Within r2SCAN meta-GGA, WMoSe₄ [P6̄m2] is found to have an electron effective mass of 0.49 m_e.

Within DFT-LDA, Sn₄Ge₄Se₇Te [Pm] (remark: doubtful) is found to have an electron effective mass of 0.19 m_e.

Within MS2, Al₃PAs₂ [P3m1] is found to have an electron effective mass of 0.33 m_e.

Within DFT (PBEsol), Sn₂Zn₂S₃Se [P3m1] is found to have an electron effective mass of 0.47 m_e.

GeSi3O8 [Cmmm] was studied in DFT (PBEsol), where its electron effective mass equals 0.42 m_e.

Within vdW-DF-cx, LiMg₆GaO₈ [P4/mmm] is found to have an electron effective mass of 0.43 m_e.

CaZnO₂ [I4₁/amd] was studied in DFT-LDA, where its electron effective mass equals 0.34 m_e.

HfGeO₄ [Cmmm] ((001) in-plane biaxial strain of +1%) was studied in DFT (PBE), where its electron effective mass equals 0.35 m_e.

HfSnS₄ [P3m1] (strained +2.25% in shear between [11̄00] and [112̄0]) was studied in GLLB-SC, where its electron effective mass equals 0.58 m_e.

Within DFT (PBE), KLaTi₂O₆ [Amm2] (strained +1.2% in shear between [001] and [100]) is found to have an electron effective mass of 1.00 m_e.

Within mBJ, Pb2ZrSnO6 [P4mm] is found to have an electron effective mass of 0.40 m_e.

Within DFT (PBEsol), Cu4In3GaO8 [P2/m] (at 12 GPa) is found to have an electron effective mass of 0.49 m_e.